Calculated properties

KGaSb4 [Pnma], temperature: 600, bands: hse06, carriers: holes, doping: 19 by phonons at Γ and the response to a field (r²SCAN) => static dielectric constant used in AMSET 13.6, effective phonon energy for polar optical scattering 14 meV